Ca2ThSb2I2 in R-3m, carriers: electrons; HSE06 with spin-orbit coupling where it matters; effective mass of electrons: 0.45 m0
CsSnVO4 in No. 186; r2SCAN+rVV10; atomic volume: 22 A^3/atom
NaLiSn2Cl6 in No. 146; r²SCAN; atomic volume: 28 A^3/atom
NiGeSe in No. 14; r2SCAN+rVV10; calculated density: 7.06 g cm⁻³; decomposition energy (negative if stable): -36 meV atom⁻¹; cohesion energy: 4.24 eV/atom; density of states at the Fermi energy: 0.13 per eV per atom